Simulation summary

HSE12s gives cesium titanium vanadium fluoride (Cs4TiVF10) in C2/m, no. 12 (in the Rb4TiVF10 lattice) a largest spin moment on one atom of 1.889 μB.
DFT-PBEsol gives uranium zirconium oxide (UZr2O6) in C2/m, no. 12 a largest spin moment on one atom of 1.955 μB.
DFT-r2SCAN gives CaFeOTe in P21/m (+2% biaxial strain in the (001) plane) a largest spin moment on one atom of 3.420 μB, an energy relative to the unstrained cell of 5.853 meV/atom and a mean in-plane stress, positive in tension of 2.291 GPa.
r²SCAN+rVV10 predicts that Ta2Re2S3Te5 in P3m1, no. 156 (remark: doubtful) has a largest spin moment on one atom of 0.800 μB.